Within PET-MAD-S 1.6 (machine-learned potential), Rb2CuAgZn2Se4 in C2/m (remark: doubtful: the cell and its end members may not have kept one structure) is found to have a ΔE_mix vs. Cmme RbAgZnSe2 and Cmme RbCuZnSe2 of -1.979 meV atom⁻¹.